HSE06 ΔSCF on r2SCAN geometries gives a Ga atom (neighbours O at 1.89, 1.89, 1.97 and 2.01 Å; H at 1.62 Å; nearest metal Zn at 2.93 Å; 1.62 Å from the defect) at interstitial H (charge -1; as H on metal; nearest metals Ga at 1.6 Å, Zn at 2.4 Å, Zn at 2.4 Å, Zn at 2.8 Å and In at 3.0 Å) in low-density amorphous InGaZnO₄ (5.24 g/cm³) (remark: not checked against measurements; a learned potential made the glass; usually not the lowest form at this charge; without the cell's charged background, about 0.2 eV higher per unit of positive charge) a Ga 2p core-level binding energy shift relative to the Ga average in the defect-free film of -0.64 eV.
r2SCAN ΔSCF predicts that a Ga atom (neighbours O at 1.83, 1.88 and 1.88 Å; H at 1.52 Å; nearest metal Ga at 3.03 Å; 1.52 Å from the defect) at interstitial H (charge -1; as H on metal; nearest metals Ga at 1.5 Å, Ga at 2.9 Å, Ga at 2.9 Å, Ga at 3.0 Å and Ga at 3.0 Å) in amorphous Ga₂O₃ (remark: not checked against measurements; a learned potential made the glass; usually not the lowest form at this charge; includes a lasting rearrangement of the glass; without the cell's charged background, about 0.2 eV higher per unit of positive charge) has a Ga 2p core-level binding energy shift relative to the Ga average in the defect-free film of -0.31 eV.